Simulation summary

Within HSE06 hybrid DFT, La$_2$ZrS$_5$ [C2/c] is found to have a computed band gap of 1.55 eV.
HgCd$_3$Se$_2$I$_4$ [Pm] was studied in HSE06 hybrid DFT, where its computed band gap equals 2.76 eV.
FeBe$_2$H$_6$ [Fm$\bar{3}$m] was studied in r2SCAN meta-GGA, where its computed band gap equals 2.83 eV.
Fe(OH)Cl2·H2O [P1] was studied in r²SCAN+rVV10, where its computed band gap equals 1.81 eV.